Calculated properties

Q: What does DFT (r2SCAN) give for rocksalt MgO?
A: The crystal density is 3.60 g/cm³ and the atomisation energy per atom is 5.25 eV/atom.
Experiment gives it a density of 3.584 g/cm³ (periclase, single crystal, 298 K) and a cohesive energy of 1000 kJ/mol, or 5.182 eV per atom (enthalpy of atomization).